Computed values

compound & system & functional & remark & Rh 3d5/2 binding energy (referenced to the Fermi level, calibrated to one measured line) [eV] & XPS chemical shift of Rh 3d5/2 from the substrate component [eV] \\
\hline
adsorbate-free Rh (111) facet & surface Rh atom (bonded to H and 9 Rh; level with the adsorbate-free surface's top heavy atom; one of 2 alike) beside reacted B2H6 (split into B2H5 (on Rh) and H (on Rh)), θ = 1.01 nm⁻² & PBEsol ΔSCF on r²SCAN+rVV10 geometries & its lab check passed, but had no case like this; other products may be lower & 306.79 & -0.43 \\